* HfTiMo2CN3 (space group P3m1), 1 + 1 superlattice: MACE-MPA-0 (machine-learned potential) modulus of rigidity (Hill average) 107.2 GPa, polycrystalline Young's modulus (Hill) 287.6 GPa, C11 460.4 GPa, C12 192.0 GPa, C13 201.7 GPa, C33 645.0 GPa
* ordered Mg0.25Cd0.75Se0.5S0.5 (space group P-42m), superlattice period 2 + 2: HSE06@PBE calculated energy gap 2.0 eV
* ordered Hf0.5Ti0.5N (space group C2/m): LDA density of states within about 0.4 eV of the Fermi energy 0.375 states/eV per atom
* Ni2GeSi (space group Pmm2): GGA-PBE density of states within about 0.4 eV of the Fermi energy 0.320 states/eV per atom
* MoSeTe, sheet, two layers, turned 180°, Se over Te: HSE06 (remark: doubtful) electron affinity χ 3.3 eV
* BiSbTe3, free-standing 2D crystal, two monolayers in the same orientation, tellurium above tellurium: PBE+D3(BJ) binding energy per unit area between the two layers 0.238 J m-2
* CoPt2Ni (space group Pmmm): GGA-PBEsol average volume per atom 13 Å^3/atom
* ordered Cd0.5Hg0.5Se0.25S0.25Te0.5 (space group Pmm2), superlattice period 1 + 1: PET-OMat-S (machine-learned potential) E_form -0.3 eV per atom